Calculated properties

ZrSi2O6 [C2/c], compare: mixture by DFT (PBEsol) => volume V from the PBE functional revised for solids (PBEsol) 12.89 Å³/atom, PBEsol formation energy -3.043 eV atom⁻¹
Hf2ZrC2 (hafnium zirconium carbide) [R-3m], compare: mixture by DFT (PBEsol) => volume V from the PBE functional revised for solids (PBEsol) 14.82 Å³/atom, PBEsol formation energy -0.809 eV atom⁻¹